First-principles data

Y₂Pd₄P₃ (I4̄m2); r²SCAN; atomic volume: 18 Å³/atom